With GGA-PBEsol, we obtain for Mo4Mg3CaO16 (space group C2, monoclinic) an energy of formation of -2.42 eV per atom.

With GGA-PBEsol, we obtain for CO2 (space group C2, monoclinic) an energy of formation of -0.98 eV per atom.

With HSE06 hybrid DFT, we obtain for MgLa2Co2 (space group C2/m) (remark: doubtful: it includes the strain energy of another functional's geometry) an energy of formation of 0.25 eV per atom.

Calculations on Zr3SeS (space group Cmcm, orthorhombic) with HSE06 hybrid DFT yield an energy of formation of -1.29 eV per atom.